{"compound": "TiMnRu4Sb2", "space_group": "P4/mmm", "method": "r2SCAN+rVV10", "site magnetic moment (max.) [Bohr magnetons]": 3.96, "μ_0M_s [T]": 0.48, "unsigned degree of spin polarisation at EF [%]": 99, "energy gain of the FM state over the most stable alternative spin configuration [meV per magnetic atom]": 33.2}
{"compound": "LiAg2FeF6", "space_group": "Fm-3m", "method": "DFT-HSE06", "site magnetic moment (max.) [Bohr magnetons]": 4.11, "μ_0M_s [T]": 0.00, "energy gain of the FM state over the most stable alternative spin configuration [meV per magnetic atom]": -1}